Computed values

r2SCAN meta-GGA gives Bi2S4Zn in C2/m an incompressibility of 31 GPa.

r2SCAN meta-GGA gives Au9Mg2Zn3 in C222 a g(EF) of 0.27 per eV per atom.